Computed values

- Zn4SeS3 (P-43m, #215), W_i, atomically ordered alloy: r²SCAN (remark: the spin is unsure; a lower state may be missing) local magnetic moment on the W atom in charge state +2, within its PAW sphere 1.52 μ_B, local magnetic moment on the W atom in charge state +1, within its PAW sphere 0.76 μ_B, local magnetic moment on the W atom in charge state -1, within its PAW sphere 2.10 μ_B